Simulation summary

Mg2RuH4 in Cmcm
functional: r2SCAN meta-GGA
4d orbital population per Ru atom (occupied states): 7.9
normalized first moment of the occupied Ru 4d projected density of states about the VBM: -2.39 eV
1s orbital population per H atom (occupied states): 1.3
normalized first moment of the occupied H 1s projected density of states about the VBM: -5.20 eV

rhombohedral Nb₃Mg₂Bi₃O₁₄ in R3̄m
functional: r2SCAN meta-GGA
6s orbital population per Bi atom (occupied states): 1.8
normalized first moment of the occupied Bi 6s projected density of states about the VBM: -8.19 eV
6p orbital population per Bi atom (occupied states): 1.2
normalized first moment of the occupied Bi 6p projected density of states about the VBM: -3.78 eV
4d orbital population per Nb atom (occupied states): 2.5
normalized first moment of the occupied Nb 4d projected density of states about the VBM: -4.13 eV

tetragonal Ga₂Ag₂Sr in I4/mmm
functional: r2SCAN meta-GGA
4d orbital population per Ag atom (occupied states): 9.8
centre of gravity of the occupied Ag 4d states with respect to the Fermi energy: -5.15 eV
4s orbital population per Ga atom (occupied states): 1.4
centre of gravity of the occupied Ga 4s states with respect to the Fermi energy: -6.41 eV
4p orbital population per Ga atom (occupied states): 2.7
centre of gravity of the occupied Ga 4p states with respect to the Fermi energy: -2.42 eV

monoclinic Bi₂AuBa₆I₃ in C2/m
functional: r2SCAN+rVV10
5p orbital population per Ba atom (occupied states): 6.0
normalized first moment of the occupied Ba 5p projected density of states about the VBM: -14.55 eV
5d orbital population per Au atom (occupied states): 9.8
normalized first moment of the occupied Au 5d projected density of states about the VBM: -4.61 eV
6s orbital population per Bi atom (occupied states): 1.8
normalized first moment of the occupied Bi 6s projected density of states about the VBM: -10.12 eV

hexagonal Au₄SrBa in P6/mmm
functional: r2SCAN meta-GGA
5p orbital population per Ba atom (occupied states): 6.0
centre of gravity of the occupied Ba 5p states with respect to the Fermi energy: -14.05 eV
5d orbital population per Au atom (occupied states): 9.8
centre of gravity of the occupied Au 5d states with respect to the Fermi energy: -4.45 eV

trigonal CrScPoO₆ in P3̄1c
functional: r2SCAN meta-GGA
3d orbital population per Sc atom (occupied states): 1.1
normalized first moment of the occupied Sc 3d projected density of states about the VBM: -3.87 eV
3d orbital population per Cr atom (occupied states): 4.0
normalized first moment of the occupied Cr 3d projected density of states about the VBM: -2.65 eV
6p orbital population per Po atom (occupied states): 1.4
normalized first moment of the occupied Po 6p projected density of states about the VBM: -5.91 eV

monoclinic BeGdCsF₆ in P2₁/m
functional: r2SCAN meta-GGA
5p orbital population per Cs atom (occupied states): 5.9
normalized first moment of the occupied Cs 5p projected density of states about the VBM: -4.06 eV
5d orbital population per Gd atom (occupied states): 0.9
normalized first moment of the occupied Gd 5d projected density of states about the VBM: -2.28 eV
4f orbital population per Gd atom (occupied states): 7.0
normalized first moment of the occupied Gd 4f projected density of states about the VBM: -0.60 eV

tetragonal CoPO₄ in I4̄
functional: r2SCAN+U
3d orbital population per Co atom (occupied states): 6.8
normalized first moment of the occupied Co 3d projected density of states about the VBM: -4.31 eV
3p orbital population per P atom (occupied states): 1.0
normalized first moment of the occupied P 3p projected density of states about the VBM: -5.05 eV
2p orbital population per O atom (occupied states): 5.0
normalized first moment of the occupied O 2p projected density of states about the VBM: -2.86 eV

C12H10Cl2CsN2O4 in P-1
functional: r2SCAN+rVV10
5p orbital population per Cs atom (occupied states): 6.0
normalized first moment of the occupied Cs 5p projected density of states about the VBM: -6.82 eV
2p orbital population per C atom (occupied states): 2.5
normalized first moment of the occupied C 2p projected density of states about the VBM: -5.64 eV
2p orbital population per O atom (occupied states): 4.7
normalized first moment of the occupied O 2p projected density of states about the VBM: -3.96 eV

Bi6ZnO7(PO4)2 in C2
functional: r2SCAN meta-GGA
3p orbital population per P atom (occupied states): 1.0
normalized first moment of the occupied P 3p projected density of states about the VBM: -4.92 eV
2p orbital population per O atom (occupied states): 5.0
normalized first moment of the occupied O 2p projected density of states about the VBM: -2.61 eV

orthorhombic GaPd₂Sr₃ in Pnma
functional: r2SCAN meta-GGA
4d orbital population per Pd atom (occupied states): 9.6
centre of gravity of the occupied Pd 4d states with respect to the Fermi energy: -2.90 eV
4s orbital population per Ga atom (occupied states): 1.6
centre of gravity of the occupied Ga 4s states with respect to the Fermi energy: -6.22 eV
4p orbital population per Ga atom (occupied states): 2.6
centre of gravity of the occupied Ga 4p states with respect to the Fermi energy: -2.20 eV

orthorhombic GaLaCaO₄ in Pnma
functional: r2SCAN meta-GGA
4p orbital population per Ga atom (occupied states): 0.8
normalized first moment of the occupied Ga 4p projected density of states about the VBM: -2.45 eV
2p orbital population per O atom (occupied states): 5.0
normalized first moment of the occupied O 2p projected density of states about the VBM: -1.27 eV

triclinic N₈H₂₂P₆O₁₈ in P1̄
functional: r2SCAN+rVV10
1s orbital population per H atom (occupied states): 0.4
normalized first moment of the occupied H 1s projected density of states about the VBM: -6.94 eV

rhombohedral K₆GeBr₈ in R3̄
functional: r2SCAN+rVV10
3p orbital population per K atom (occupied states): 6.0
normalized first moment of the occupied K 3p projected density of states about the VBM: -12.40 eV
4s orbital population per Ge atom (occupied states): 2.0
normalized first moment of the occupied Ge 4s projected density of states about the VBM: -5.81 eV
4p orbital population per Ge atom (occupied states): 1.6
4p orbital population per Br atom (occupied states): 5.7

monoclinic ZrY₂ in C2/m
functional: r2SCAN meta-GGA
4d orbital population per Y atom (occupied states): 2.1
centre of gravity of the occupied Y 4d states with respect to the Fermi energy: -1.06 eV
4d orbital population per Zr atom (occupied states): 3.0
centre of gravity of the occupied Zr 4d states with respect to the Fermi energy: -0.96 eV

tetragonal OsNiTi₂Sb₂ in I4̄2d
functional: r2SCAN meta-GGA
3d orbital population per Ti atom (occupied states): 2.9
normalized first moment of the occupied Ti 3d projected density of states about the VBM: -1.77 eV
3d orbital population per Ni atom (occupied states): 8.9
normalized first moment of the occupied Ni 3d projected density of states about the VBM: -2.40 eV
5d orbital population per Os atom (occupied states): 7.3
normalized first moment of the occupied Os 5d projected density of states about the VBM: -2.42 eV

monoclinic AuAgZr in P2₁/m
functional: r2SCAN meta-GGA
4d orbital population per Zr atom (occupied states): 3.2
centre of gravity of the occupied Zr 4d states with respect to the Fermi energy: -2.63 eV
4d orbital population per Ag atom (occupied states): 9.7
centre of gravity of the occupied Ag 4d states with respect to the Fermi energy: -5.58 eV
5d orbital population per Au atom (occupied states): 9.5
centre of gravity of the occupied Au 5d states with respect to the Fermi energy: -5.47 eV

YAg3Te3 in R-3
functional: r2SCAN+rVV10
4d orbital population per Ag atom (occupied states): 9.9
normalized first moment of the occupied Ag 4d projected density of states about the VBM: -4.35 eV
4d orbital population per Y atom (occupied states): 1.9
5s orbital population per Te atom (occupied states): 1.8
normalized first moment of the occupied Te 5s projected density of states about the VBM: -11.41 eV
5p orbital population per Te atom (occupied states): 4.7

tetragonal Au₄La₂GeSi₃ in P4̄m2
functional: r2SCAN meta-GGA
4s orbital population per Ge atom (occupied states): 1.6
centre of gravity of the occupied Ge 4s states with respect to the Fermi energy: -8.68 eV
4p orbital population per Ge atom (occupied states): 2.8
centre of gravity of the occupied Ge 4p states with respect to the Fermi energy: -3.84 eV
3p orbital population per Si atom (occupied states): 3.0
centre of gravity of the occupied Si 3p states with respect to the Fermi energy: -3.60 eV

trigonal KPaP₂O₈ in P3̄
functional: r2SCAN meta-GGA
3p orbital population per K atom (occupied states): 6.0
normalized first moment of the occupied K 3p projected density of states about the VBM: -11.00 eV
6d orbital population per Pa atom (occupied states): 1.6
normalized first moment of the occupied Pa 6d projected density of states about the VBM: -4.31 eV
5f orbital population per Pa atom (occupied states): 1.4
normalized first moment of the occupied Pa 5f projected density of states about the VBM: -2.76 eV

C4H10Cl2GaN in P21/c
functional: r2SCAN+rVV10
2p orbital population per N atom (occupied states): 4.0
normalized first moment of the occupied N 2p projected density of states about the VBM: -3.67 eV
1s orbital population per H atom (occupied states): 0.7
normalized first moment of the occupied H 1s projected density of states about the VBM: -4.33 eV
4s orbital population per Ga atom (occupied states): 0.8
normalized first moment of the occupied Ga 4s projected density of states about the VBM: -6.56 eV

trigonal Zn₈Sr₃Ba in P3m1
functional: r2SCAN meta-GGA
5p orbital population per Ba atom (occupied states): 6.0
centre of gravity of the occupied Ba 5p states with respect to the Fermi energy: -13.88 eV
3d orbital population per Zn atom (occupied states): 10
centre of gravity of the occupied Zn 3d states with respect to the Fermi energy: -7.29 eV

NiGa2Al6 in P-62m
functional: r2SCAN meta-GGA
3p orbital population per Al atom (occupied states): 2.0
centre of gravity of the occupied Al 3p states with respect to the Fermi energy: -4.38 eV

Gd3O4Cl in Cmcm
functional: r2SCAN meta-GGA
3p orbital population per Cl atom (occupied states): 5.5
normalized first moment of the occupied Cl 3p projected density of states about the VBM: -2.35 eV